Simulation summary

| Compound | System | Functional | Remark | Result |
|---|---|---|---|---|
| adsorbate-free Ge(100) reconstructed p(2×2) with buckled dimers | reaction WF5* → WF4* + F* (further dissociation; following WF6 → WF5* + F*; the grafted W is bonded to one Ge of the surface), periodic surface cell, 1.28 nm² | RPBE//r²SCAN+rVV10 | not checked against measurements | energy barrier 0.66 eV; reverse barrier height Eb,rev 0.60 eV |
| α-cristobalite SiO2(101) with single silanols (one OH per surface Si) at 4.9 per nm² | reaction O-Ge(OMe)3* + Sb(SiMe3)3 → O-Ge(OMe)2(Sb(SiMe3)2)* + SiMe3(OMe) (ligand swap with a co-reactant; following O-H* + Ge(OMe)4 → O-Ge(OMe)3* + MeOH; the grafted Ge is bonded to one O of the surface), periodic surface cell, 1.63 nm² | RPBE//r²SCAN+rVV10 | not checked against measurements | transition-state energy relative to the adsorbed state 1.25 eV; ΔETS with reactants at infinite separation as reference 1.88 eV; reverse barrier from the adsorbed products 2.46 eV; overall activation energy, largest rise from any state to a later one, with desorption included 1.88 eV |
| Si(100) 2×1 with both atoms of every dimer bearing one Cl | etch step (*Si)SiCl3 + Br(g) → *Si• + SiBrCl3(g) (Br• breaking the last Si-Si back bond; once the site has reacted with 2 Cl2), 1.18 nm^2 surface supercell | HSE06-D3(BJ)//r²SCAN+rVV10 | this method missed its lab check on barriers; a lower path may exist; includes the strain of a crowded layer; semilocal DFT tends to lower or remove radicals' barriers | ΔE‡ relative to the adsorbed state 0.74 eV |
| β-Si3N4(0001) with 6.0 × 10¹⁴ NH2/cm² and 6.0 × 10¹⁴ NH/cm² | etch step (*N)2(*NH)Ge(NH2) + HCl(g) → (*N)2(*NH)GeCl + NH3(g) (HCl replacing NH2; Ge in place of the reacting Si atom), supercell cross-section 1.50 nm² | rev-vdW-DF2//r²SCAN+rVV10 | r2SCAN+rVV10 missed its lab check on barriers; a higher saddle may lie on the way; a proton is already shared or passed in the adsorbed state; the saddle covers only a later part of the step | intrinsic activation barrier (referenced to the adsorbed reactants) 1.17 eV; overall activation energy (maximum energy rise from any state to any later state, desorption included) 1.17 eV |